First-principles data

VO2 [Imma, #74] was studied in r2SCAN+U, where its E_f equals -2.32 eV atom⁻¹. When V2O4 (P21/c) is measured, the formation enthalpy is -342 kcal/mol (298 K). Within PBE, DyCuGe [P6_3mc, #186] is found to have an E_f of -0.69 eV atom⁻¹. Ca4SnO6 [R-3c, #167] was studied in r2SCAN+U, where its E_f equals -2.89 eV atom⁻¹. Ca2FeO4 [Pnma] was studied in r2SCAN+U, where its E_f equals -2.46 eV atom⁻¹. fluorite-type PtSn2 [Fm-3m] was studied in PBE, where its E_f equals -0.44 eV atom⁻¹. defect chalcopyrite CdGa2Se4 [I-4] was studied in HSEsol, where its E_f equals -0.74 eV atom⁻¹. Within r2SCAN, VW2ReB4 [Pmm2, #25] is found to have an E_f of -0.47 eV atom⁻¹. Ni2Mn3Ti3O12 [R3, #146] was studied in r2SCAN+U, where its E_f equals -2.44 eV atom⁻¹. Rb2SnO2F2 [I4/mmm, #139] was studied in r2SCAN, where its E_f equals -2.37 eV atom⁻¹. Within r2SCAN, BaCu4Ge4 [I4/m, #87] (spin polarization neglected) is found to have an E_f of -0.11 eV atom⁻¹. CsCoS2 [Cmce, #64] was studied in r2SCAN, where its E_f equals -0.84 eV atom⁻¹. Within r2SCAN, LaVO4 [P6_422, #181] is found to have an E_f of -3.22 eV atom⁻¹.